First-principles data

rhombohedral MgGeH₆ (space group R3̄, #148) | DFT-PBEsol | volumetric mass density 2.458 g/cm³ | mean nearest-neighbor separation 1.719 Å | unit-cell edge length a 4.429 Å | lattice parameter c 12.29 Å | ⟨dNN⟩ (Mg site, 6-fold coordination) 1.933 Å
triclinic Pb₂Cd₂SnSe₅ (space group P1̄, #2) | DFT-PBEsol | unit-cell edge length a 4.174 Å | lattice parameter b 7.203 Å | lattice parameter c 9.299 Å | volumetric mass density 7.501 g/cm³ | mean nearest-neighbor separation 2.880 Å
tetragonal MgNi₂Ga (space group P4/mmm, #123) | DFT-PBEsol | density of states within about 0.4 eV of the Fermi energy 0.526 states/eV per atom
Mg2As2O7 (space group C2/m), on the lattice of Mg2Ta2O7 | WC | calculated smallest direct gap 2.470 eV
tetragonal Fe₅BGe₂ (space group I4/mcm, #140) | DFT-PBEsol | transverse acoustic velocity vT in polycrystalline form 3.163 km s⁻¹ | θD from elastic constants 474.9 K
monoclinic POF (space group P2₁, #4) | HSE06+D3 | shortest O nearest-neighbour distance 1.605 Å | distance from O to its farthest first-shell neighbor 1.642 Å
monoclinic C₁₈H₈N₄Te₂ (space group C2/m, #12) | r2SCAN+D3(BJ)-ATM | calculated energy gap 0.00 eV
hexagonal MgCdZnSe₃ (space group P6₃mc, #186) | PET-OMat-S (machine-learned potential) | average volume per atom 26.8 A^3/atom
trigonal ordered Si₀.₇₅Ge₀.₂₅C (space group P3m1, #156) | DFT-r2SCAN | volumetric mass density 3.968 g/cm³ | mean nearest-neighbor separation 1.896 Å
hexagonal NbCu₃Al₂ (space group P6₃/mmc, #194) | DFT-PBEsol | density of states within about 0.4 eV of the Fermi energy 0.382 states/eV per atom | GH 64.35 GPa | modulus of elasticity (Hill average) 169.3 GPa | elastic stiffness c11 264.5 GPa | elastic stiffness c12 125.9 GPa | elastic stiffness c13 80.51 GPa
tetragonal PtPdFe₃ (space group I4mm, #107) | DFT-r2SCAN | density of states within about 0.2 eV of the Fermi energy 0.670 states/eV per atom | spin polarization P close to the Fermi level -62.72 % | largest atomic spin magnetic moment 3.051 Bohr magnetons
WHf2SSe5 (space group Cm) | optB88-vdW (remark: doubtful: it includes the strain energy of another functional's geometry) | heat of formation -1.05 eV atom⁻¹